With HSE06 hybrid DFT, we obtain for extra H atom at an interstitial site near the amorphous Hf$_{0.5}$Zr$_{0.5}$O$_{2}$/amorphous SiO$_{2}$ interface (4.5 Å from interface 1 in a-Hf$_{0.5}$Zr$_{0.5}$O$_{2}$, bonded to 1 O for q = +2 and to 1 Hf + 1 Zr for q = -2) (remark: one site in one model; the glass itself may hold the carrier; this method missed its lab check) a +2/+1 CTL referenced to the VBM of amorphous Hf$_{0.5}$Zr$_{0.5}$O$_{2}$ of 0.25 eV, a trap depth below the conduction band of amorphous Hf$_{0.5}$Zr$_{0.5}$O$_{2}$, +2/+1 transition of 5.06 eV, a +2/+1 CTL referenced to the VBM of amorphous SiO$_{2}$ of 0.95 eV and a trap depth below the conduction band of amorphous SiO$_{2}$, +2/+1 transition of 6.52 eV.